{"compound": "Ca₄Pt₃", "space_group": "#123", "method": "PBEsol", "computed bandgap energy [eV]": 0.00}
{"compound": "YPd₂Al", "space_group": "#225", "method": "PBEsol", "density ρ [g/cm3]": 7.81, "Fermi-level density of states [per eV per atom]": 0.50}